DFT results

Calculations on the (101) surface of PdPtSi2 in Pmn21 with RPA, on RPBE's structures yield an adsorption energy of H in the RPA of -0.66 eV, an adsorption energy of CO in the RPA of -0.15 eV and an adsorption energy of H less that of CO in the RPA of -0.51 eV.